DFT results

When iron at an interstitial site (Fe$_\text{i}$) in zinc-blende gallium arsenide (F$\bar{4}$3m) (charge +1, spin 3/2, about C3v symmetry, nucleus: Fe with 4 Ga at 2.56 to 2.62 Å and 6 As at 2.78 to 2.89 Å, part of the defect and with the most spin) is calculated with HSE06 hybrid DFT (remark: transition-metal guests' couplings missed their lab check; the orbital term is left out, and may be large), the principal component of the ⁵⁷Fe hyperfine tensor (smallest in absolute value) is -10.9 MHz, the ⁵⁷Fe principal HFCC (middle of the three by magnitude) is -18.3 MHz, the largest-magnitude principal value of the ⁵⁷Fe hyperfine tensor is -18.3 MHz and the core spin-polarisation part of the isotropic HFCC a$_{iso}$ of ⁵⁷Fe is -31.0 MHz.